{"compound": "reaction Rh(MeCp)(chd)* + O* → Rh(MeCp)* + cyclo[CH(O)CHCH2CH2CHCH]* on Rh(100)", "system": "chd: 1,3-cyclohexadiene", "method": "r2SCAN+rVV10//rev-vdW-DF2", "remark": "the same calculation in rev-vdW-DF2 missed its lab check; an adsorbed state has a lower form, perhaps behind a barrier; the path may rise further; only an estimate, as no saddle converged", "activation barrier from reactants adsorbed at infinite separation [eV]": 0.65}
{"compound": "the reaction Ir(CH2CHCHCH2)(Cp)* + O* → Ir(CH2CHCCH2)(Cp)* + OH* on Ir(211) precovered with 7.7 O per nm²", "system": "1.82 nm² cell", "method": "optB88-vdW//rev-vdW-DF2", "remark": "the same calculation in rev-vdW-DF2 missed its lab check on clean surfaces' barriers", "activation barrier from reactants adsorbed at infinite separation [eV]": 1.34}
{"compound": "reaction of adsorbed ZrCl4 with adsorbed AlI3 to adsorbed AlClI3 and adsorbed ZrCl3 on Al-terminated D0₂₃-ZrAl3(110)", "method": "r2SCAN+rVV10//rev-vdW-DF2", "remark": "the same calculation in rev-vdW-DF2 missed its lab check; a lower path, on which other bonds change too, may exist; a much lower path may exist; further bonds break past the saddle", "activation barrier from reactants adsorbed at infinite separation [eV]": 2.45}